DFT results

r2SCAN gives the La/a-ZrO2 interface (remark: a learned potential made the glass; this method failed a lab check: effective work function on HfO₂) an effective work function of 3.57 eV.

r2SCAN gives the WZr/a-Al2O3 interface (remark: a learned potential made the glass; this method failed a lab check: effective work function on HfO₂) an effective work function of 3.71 eV.

r2SCAN gives the Al/a-HfO2 interface (remark: a learned potential made the glass; this method failed a lab check: effective work function on HfO₂) an effective work function of 3.41 eV.

r2SCAN predicts that the Ta3Ni/a-SiO2 interface (remark: a learned potential made the glass) has an effective work function of 4.12 eV, a work function of the parted electrode of 4.08 eV and a unrelaxed work of separation of 2.04 J/m².